Simulation summary

PBEsol predicts that Ca₂LaNbO₆ (space group No. 148) has a second-order elastic constant C13 of 71.96 GPa, a second-order elastic constant C33 of 189.3 GPa, a second-order elastic constant C44 of 56.24 GPa, a ν (Hill average) of 0.295, an aggregate compressional wave velocity VP of 6.672 km/s and a polycrystalline shear wave velocity of 3.596 km/s.